Formula & Space group & Case & Theory & Remark & Result \\
\hline
ordered In0.5Ga0.5N & #8 & (010) slab, 8.4 Å film & r2SCAN+D3(BJ) & doubtful: it includes the strain energy of another functional's geometry & surface energy 1.79 J/m^2 \\
β-Si3N4 & - & (0001) slab, 7.3 Å film & PBEsol & - & E_vac − E_VBM 5.82 eV \\
Ti3Co3Ge2Si & #143 & Al on the Ge site (next to 6 Co and 3 Ti), 1 in 6 & PBEsol & - & substitutional energy 0.55 eV \\
ScAg2Al & #225 & (110) slab, 9.2 Å film & PBE & - & N(E) within ~0.2 eV of EF 0.560 states/eV per atom \\